DFT results

Compound & Case & Method & Remark & Result \\
\hline
amorphous InGaZnO4 (cooled at 3 K/ps) & In atom (bonded to 6 O; to 5 O without the defect; 3.26 Å from the defect) at interstitial H (charge -1; as a hydroxyl; nearest metals Zn at 2.4 Å, Ga at 2.5 Å, In at 2.6 Å, In at 2.7 Å and Zn at 3.0 Å) & DFT (r2SCAN) & not checked against measurements; a learned potential made the glass; it may ionize in a larger cell; metals trap two of the electrons, and in HSE06 such forms are almost never as stable as charge +1; includes a lasting rearrangement of the glass; without the cell's charged background, about 0.2 eV higher per unit of positive charge; with the core hole its sign may differ & initial-state In 1s core-level binding energy shift relative to the In average in the defect-free film 0.08 eV; In 1s binding energy shift in the initial-state approximation, relative to the same atom without the defect 0.04 eV \\
interstitial O atom beneath the Ru(0001) surface & weakest-bound of 3 O_ads per cell (5.2 nm⁻²) taken to its lowest-energy O_sub site ≤ 2.15 Å deep, the rest remaining O_ads & rev-vdW-DF2 & - & greatest distance moved by a host atom under the combined influence of the cell's O atoms 0.78 Å; substrate deformation energy per supercell caused by all its O atoms 2.64 eV \\
rearranged F-bearing amorphous SiO2 surface in which 2.1 O atoms per nm² have each been replaced by 2 F & reaction O(surface) + F2(g) → 2 F(surface) + 1/2 O2(g), in-plane supercell area: 1.45 nm2 & rev-vdW-DF2//r2SCAN+rVV10 & not checked against measurements; one patch of a glass that a learned potential made & coverage-averaged reaction energy, 0 → this coverage -4.02 eV \\
trisilylamine adsorbed on amorphous Si3N4 with 4.3 NH2 and 4.3 NH per nm² & 0.86 intact molecules per nm² & rev-vdW-DF2//r2SCAN+rVV10 & not checked against measurements; one small patch, and a learned potential made the glass; the surface is metastable, as it has a lower form & E_ads (negative for stable adsorption) -0.64 eV \\